r2SCAN predicts that Mg8Ga3Ge2 (Cmmm) has a permittivity at 633 nm (ε1) of 7.2 and a permittivity at 633 nm (ε2) of 30.

r²SCAN+U predicts that NdNiO3 (Pnma) has a permittivity at 633 nm (ε1) of 0.97 and a permittivity at 633 nm (ε2) of 3.6.

r2SCAN predicts that Na2Au3Si2 (C2/m) has a permittivity at 633 nm (ε1) of 0.15 and a permittivity at 633 nm (ε2) of 15.

r2SCAN predicts that La3Ni8Ag (R3m) has a permittivity at 633 nm (ε1) of 0.86 and a permittivity at 633 nm (ε2) of 22.

r2SCAN gives Ca2NiPdZn (Imm2) a permittivity at 633 nm (ε1) of -5.6 and a permittivity at 633 nm (ε2) of 12.

r2SCAN predicts that YCu8Ga4 (I4/mmm) has a permittivity at 633 nm (ε1) of -11 and a permittivity at 633 nm (ε2) of 16.

r2SCAN gives La3CoAl (C2/m) a permittivity at 633 nm (ε1) of -1.5 and a permittivity at 633 nm (ε2) of 23.

r2SCAN predicts that Cu2Zn (Cmcm) has a permittivity at 633 nm (ε1) of -22 and a permittivity at 633 nm (ε2) of 6.5.

r2SCAN predicts that TiMn4Al3 (P4/mmm) has a permittivity at 633 nm (ε1) of 1.0 and a permittivity at 633 nm (ε2) of 19.

r2SCAN predicts that CaCuAu11 (C2/m) has a permittivity at 633 nm (ε1) of -10 and a permittivity at 633 nm (ε2) of 9.3.

r2SCAN gives Sr2AgGe3 (Fmmm) a permittivity at 633 nm (ε1) of 12 and a permittivity at 633 nm (ε2) of 16.

r2SCAN gives La4PdAl12 (Im-3m) a permittivity at 633 nm (ε1) of -1.6 and a permittivity at 633 nm (ε2) of 28.

r2SCAN predicts that Mg2RhSi2 (P4/mbm) has a permittivity at 633 nm (ε1) of 8.2 and a permittivity at 633 nm (ε2) of 17.

r2SCAN gives PtAuZn4 (C2/m) a permittivity at 633 nm (ε1) of -13 and a permittivity at 633 nm (ε2) of 11.

r2SCAN predicts that VNi6Zn5 (Cmmm) has a permittivity at 633 nm (ε1) of -6.3 and a permittivity at 633 nm (ε2) of 28.

r2SCAN predicts that Ta6IrSb (Pm-3) has a permittivity at 633 nm (ε1) of 1.4 and a permittivity at 633 nm (ε2) of 43.